Simulation summary

Compound, Symmetry, Theory, Hyperbolic spectral bandwidth Δ(ħω) [eV], Absorptive part ε2 of the interband dielectric function averaged from 800 to 2500 nm
Pd2AgSn8, "C2/m, monoclinic", DFT-r2SCAN, 0.00, 68
Pd3PtZn4, "Pmmm, orthorhombic", DFT-r2SCAN, 0.00, 18
RhSn4, "I41/acd, tetragonal", DFT-r2SCAN, 0.00, 48
Y4NiRh2, "R-3m, rhombohedral", DFT-r2SCAN, 0.00, 29
DyPdGa2, "Cmcm, orthorhombic", DFT-r2SCAN, 0.00, 29
Mg3Cu4Ge2, P-62m, DFT-r2SCAN, 0.00, 35
BaSrPdO4, "I4mm, tetragonal", DFT-r2SCAN, 0.14, 7.3
Ba2Cu5Al5, "Amm2, orthorhombic", DFT-r2SCAN, 0.00, 37
InSn2Sb3, "I4/mmm, tetragonal", r2SCAN+rVV10, 0.00, 53
In5Ga5Bi, "P-6m2, hexagonal", DFT-r2SCAN, 0.00, 85
LaScCu10, Pmmm, DFT-r2SCAN, 0.00, 40
Ti5Co, P63/mmc, DFT-r2SCAN, 0.00, 54
Sc6Pt5, "Immm, orthorhombic", DFT-r2SCAN, 0.00, 44
CaY3Mg8, "P3m1, trigonal", DFT-r2SCAN, 0.00, 45
SrAg5Al7, "Imm2, orthorhombic", DFT-r2SCAN, 0.00, 46
In6GaSn5, "Immm, orthorhombic", DFT-r2SCAN, 0.00, 114
Ge5Te6, C2/m, r2SCAN+rVV10, 0.00, 37
Pt2GaSn, "P21/m, monoclinic", DFT-r2SCAN, 0.00, 23
Y6Te2Se, C2/m, r2SCAN+rVV10, 0.00, 27
Cu2NiSi, "I-4m2, tetragonal", DFT-r2SCAN, 0.00, 16
SrIrPd2Ga4, "R-3m, rhombohedral", DFT-r2SCAN, 0.00, 22
CuSn2, "Pnma, orthorhombic", DFT-r2SCAN, 0.00, 85
Hf2NbCo, "P4/mmm, tetragonal", DFT-r2SCAN, 0.00, 43
YMgInAl, "Pmmm, orthorhombic", DFT-r2SCAN, 0.00, 21
Rh2AgZn3, P4/mmm, DFT-r2SCAN, 0.00, 26
LaY2Ni, "P4/mmm, tetragonal", DFT-r2SCAN, 0.00, 31
Y2Co2Ga, "Immm, orthorhombic", DFT-r2SCAN, 0.00, 27
Ca2Ir2InGe3, "Cm, monoclinic", DFT-r2SCAN, 0.00, 30
Sr2PdZn3, "Fmmm, orthorhombic", DFT-r2SCAN, 0.00, 29
Sm2Rh3Ge, "R-3m, rhombohedral", DFT-r2SCAN, 0.00, 36
Sc6Sb2P, P-62m, DFT-r2SCAN, 0.00, 24
V4ZnGeC2, "P-6m2, hexagonal", DFT-r2SCAN, 0.00, 44